Calculations on the gas-phase reaction YCl2(hmds) → YCl2 + hmds (hmds: bis(trimethylsilyl)amido) with PBE0-D3(BJ) (remark: not checked against measurements) yield a bond dissociation enthalpy at 298 K of 487.8 kJ/mol and a reaction entropy at 298 K and 1 bar of 220 J/(mol K).
Calculations on the gas-phase reaction Sn(NH2)3(NMe2) → Sn(NH2)2(NMe2) + NH2 with CCSD(T)//PBE0-D3(BJ) (remark: not checked against measurements) yield a bond dissociation enthalpy at 298 K of 303.4 kJ/mol.
Calculations on the gas-phase reaction Sc(tBu)Cl2 → ScCl2 + tBu with r2SCAN-D4//PBE0-D3(BJ) (remark: not checked against measurements) yield a bond dissociation enthalpy at 298 K of 235.6 kJ/mol.
With ωB97M-V//PBE0-D3(BJ), we obtain for the gas-phase reaction NH2F → NHF + H (remark: not checked against measurements) a bond dissociation enthalpy at 298 K of 377.4 kJ/mol, a Gibbs energy of reaction at 298 K and 1 bar of 343 kJ/mol, a Gibbs energy of reaction at 500 K and 1 bar of 319 kJ/mol and a Gibbs energy of reaction at 700 K and 1 bar of 293 kJ/mol.
Calculations on the gas-phase reaction BiH2(NEt2) → BiH2 + NEt2 with PBE0-D3(BJ) (remark: not checked against measurements) yield a bond dissociation enthalpy at 298 K of 148.6 kJ/mol and a reaction entropy at 298 K and 1 bar of 172 J/(mol K).
Calculations on the gas-phase reaction InF2Cl → InF2 + Cl with PBE0-D3(BJ) (remark: not checked against measurements) yield a bond dissociation enthalpy at 298 K of 345.7 kJ/mol and a reaction entropy at 298 K and 1 bar of 128 J/(mol K).
With PBE0-D3(BJ), we obtain for the gas-phase reaction Al(dmamp)3 → Al(dmamp)2 + dmamp (dmamp: 1-dimethylamino-2-methyl-2-propoxo) (remark: not checked against measurements) a bond dissociation enthalpy at 298 K of 469.2 kJ/mol and a reaction entropy at 298 K and 1 bar of 227 J/(mol K).
With PBE0-D3(BJ), we obtain for the gas-phase reaction Zn(EtCp)2 → Zn(EtCp) + EtCp (remark: not checked against measurements) a bond dissociation enthalpy at 298 K of 237.9 kJ/mol and a reaction entropy at 298 K and 1 bar of 199 J/(mol K).
Calculations on the gas-phase reaction Fe(CO)4 → Fe(CO)3 + CO with ωB97M-V//PBE0-D3(BJ) (remark: this method missed its lab check; unsure, as CCSD(T) disagrees; a ground state's spin is unsure) yield a bond dissociation enthalpy at 298 K of 123.8 kJ/mol, a Gibbs energy of reaction at 298 K and 1 bar of 77 kJ/mol, a Gibbs energy of reaction at 500 K and 1 bar of 44 kJ/mol and a Gibbs energy of reaction at 700 K and 1 bar of 12 kJ/mol.
With r2SCAN-D4//PBE0-D3(BJ), we obtain for the gas-phase reaction SbCl2(NHtBu) → SbCl2 + NHtBu (remark: not checked against measurements) a bond dissociation enthalpy at 298 K of 245.6 kJ/mol.
Calculations on the gas-phase reaction Ta(NEt)(NEt2)3 → Ta(NEt)(NEt2)2 + NEt2 with ωB97M-V//PBE0-D3(BJ) (remark: not checked against measurements) yield a bond dissociation enthalpy at 298 K of 380.5 kJ/mol, a Gibbs energy of reaction at 298 K and 1 bar of 316 kJ/mol, a Gibbs energy of reaction at 500 K and 1 bar of 271 kJ/mol and a Gibbs energy of reaction at 700 K and 1 bar of 227 kJ/mol.
With ωB97M-V//PBE0-D3(BJ), we obtain for the gas-phase reaction VCp2 → VCp + Cp (remark: not checked against measurements) a bond dissociation enthalpy at 298 K of 503.1 kJ/mol, a Gibbs energy of reaction at 298 K and 1 bar of 442 kJ/mol, a Gibbs energy of reaction at 500 K and 1 bar of 399 kJ/mol and a Gibbs energy of reaction at 700 K and 1 bar of 357 kJ/mol.
With r2SCAN-D4//PBE0-D3(BJ), we obtain for the gas-phase reaction Te(SiH3)Cl → TeCl + SiH3 (remark: spin-orbit coupling is treated only roughly) a bond dissociation enthalpy at 298 K of 232.1 kJ/mol.
With ωB97M(2)//PBE0-D3(BJ), we obtain for the gas-phase reaction AsHCl2 → AsCl2 + H a bond dissociation enthalpy at 298 K of 275.6 kJ/mol.
Calculations on the gas-phase reaction Ru(vtms)(CO)4 → Ru(vtms)(CO)3 + CO (vtms: vinyltrimethylsilane) with ωB97M-V//PBE0-D3(BJ) (remark: this method missed its lab check) yield a bond dissociation enthalpy at 298 K of 115.7 kJ/mol, a Gibbs energy of reaction at 298 K and 1 bar of 72 kJ/mol, a Gibbs energy of reaction at 500 K and 1 bar of 42 kJ/mol and a Gibbs energy of reaction at 700 K and 1 bar of 11 kJ/mol.
Calculations on the gas-phase reaction Ni(OAc)2 → Ni(OAc) + OAc with ωB97M-V//PBE0-D3(BJ) (remark: not checked against measurements; a ground state's spin is unsure) yield a bond dissociation enthalpy at 298 K of 412.4 kJ/mol, a Gibbs energy of reaction at 298 K and 1 bar of 358 kJ/mol, a Gibbs energy of reaction at 500 K and 1 bar of 319 kJ/mol and a Gibbs energy of reaction at 700 K and 1 bar of 281 kJ/mol.
Calculations on the gas-phase reaction Te(iBu)2 → Te(iBu) + iBu with CCSD(T)//PBE0-D3(BJ) yield a bond dissociation enthalpy at 298 K of 224.2 kJ/mol.
Calculations on the gas-phase reaction TaCl4(Me-amd) → TaCl3(Me-amd) + Cl (Me-amd: N,N'-dimethylacetamidinato) with r2SCAN-D4//PBE0-D3(BJ) yield a bond dissociation enthalpy at 298 K of 392.3 kJ/mol.
With CCSD(T)//PBE0-D3(BJ), we obtain for the gas-phase reaction ZnBr2 → ZnBr + Br a bond dissociation enthalpy at 298 K of 381.4 kJ/mol.
Calculations on the gas-phase reaction Al(SiH3)Cl2 → AlCl2 + SiH3 with ωB97M-V//PBE0-D3(BJ) (remark: not checked against measurements) yield a bond dissociation enthalpy at 298 K of 299.7 kJ/mol, a Gibbs energy of reaction at 298 K and 1 bar of 252 kJ/mol, a Gibbs energy of reaction at 500 K and 1 bar of 219 kJ/mol and a Gibbs energy of reaction at 700 K and 1 bar of 186 kJ/mol.
With PBE0-D3(BJ), we obtain for the gas-phase reaction ZnCl(NEtMe) → Zn(NEtMe) + Cl a bond dissociation enthalpy at 298 K of 443.2 kJ/mol and a reaction entropy at 298 K and 1 bar of 134 J/(mol K).
With ωB97M(2)//PBE0-D3(BJ), we obtain for the gas-phase reaction BiMe2Ph → BiMe2 + Ph (remark: not checked against measurements) a bond dissociation enthalpy at 298 K of 264.8 kJ/mol.
Calculations on the gas-phase reaction Fe(guan)2 → Fe(guan) + guan (guan: N,N'-diisopropyl-2-dimethylamidoguanidinato) with PBE0-D3(BJ) (remark: not checked against measurements; a ground state's spin is unsure) yield a bond dissociation enthalpy at 298 K of 402.5 kJ/mol and a reaction entropy at 298 K and 1 bar of 219 J/(mol K).
With PBE0-D3(BJ), we obtain for the gas-phase reaction YF → Y + F (remark: not checked against measurements) a bond dissociation enthalpy at 298 K of 652.3 kJ/mol and a reaction entropy at 298 K and 1 bar of 105 J/(mol K).
Calculations on the gas-phase reaction Cu(OMe) → Cu + OMe with PBE0-D3(BJ) (remark: not checked against measurements) yield a bond dissociation enthalpy at 298 K of 220.3 kJ/mol and a reaction entropy at 298 K and 1 bar of 114 J/(mol K).
Calculations on the gas-phase reaction Ba(OiPr)2 → Ba(OiPr) + OiPr with ωB97M-V//PBE0-D3(BJ) (remark: not checked against measurements) yield a bond dissociation enthalpy at 298 K of 397.1 kJ/mol, a Gibbs energy of reaction at 298 K and 1 bar of 351 kJ/mol, a Gibbs energy of reaction at 500 K and 1 bar of 315 kJ/mol and a Gibbs energy of reaction at 700 K and 1 bar of 280 kJ/mol.
With r2SCAN-D4//PBE0-D3(BJ), we obtain for the gas-phase reaction HfCl3(Me-amd) → HfCl3 + Me-amd (Me-amd: N,N'-dimethylacetamidinato) (remark: not checked against measurements) a bond dissociation enthalpy at 298 K of 466.0 kJ/mol.
Calculations on the gas-phase reaction Si(NHiPr)(NMe2)3 → Si(NMe2)3 + NHiPr with CCSD(T)//PBE0-D3(BJ) (remark: not checked against measurements) yield a bond dissociation enthalpy at 298 K of 445.6 kJ/mol.
With r2SCAN-D4//PBE0-D3(BJ), we obtain for the gas-phase reaction Sr(MeCp)2 → Sr(MeCp) + MeCp (remark: not checked against measurements) a bond dissociation enthalpy at 298 K of 343.2 kJ/mol.
Calculations on the gas-phase reaction YBr → Y + Br with PBE0-D3(BJ) (remark: not checked against measurements) yield a bond dissociation enthalpy at 298 K of 435.3 kJ/mol and a reaction entropy at 298 K and 1 bar of 98 J/(mol K).
With r2SCAN-D4//PBE0-D3(BJ), we obtain for the gas-phase reaction SeF2 → SeF + F a bond dissociation enthalpy at 298 K of 350.3 kJ/mol.
With ωB97M(2)//PBE0-D3(BJ), we obtain for the gas-phase reaction ZnH(OtBu) → ZnH + OtBu (remark: not checked against measurements) a bond dissociation enthalpy at 298 K of 383.6 kJ/mol.